{"formula": "MnFeS2", "sg": "P-4m2", "xc": "HSEsol", "electronic density of states near the Fermi level (within about 0.2 eV) [states/eV per atom]": 0.334, "spin polarization near the Fermi level [%]": 96.14, "largest local spin magnetic moment μ_spin [Bohr magnetons]": 3.899}
{"formula": "Ca2Au6Sb", "sg": "P-3m1", "xc": "HSE", "electronic density of states near the Fermi level (within about 0.2 eV) [states/eV per atom]": 0.257}
{"formula": "Ru3Ni (11-20) surface", "sg": "P-6m2", "case": "film thickness 4.0 Å", "xc": "r²SCAN", "electronic density of states near the Fermi level (within about 0.2 eV) [states/eV per atom]": 1.461}
{"formula": "Ti2Cu3Si (10-10) surface", "sg": "P63/mmc", "case": "film thickness 4.2 Å", "xc": "r²SCAN", "electronic density of states near the Fermi level (within about 0.2 eV) [states/eV per atom]": 0.740, "spin polarization near the Fermi level [%]": 19.77}